Calculated properties

When Si2SO3 (C2) (C2 atomic arrangement with 38% mixed pairs) is calculated with RPA@r2SCAN, the relative energy taking the C2 atomic ordering with 54% unlike-species pairs as zero is -21.91 meV atom⁻¹.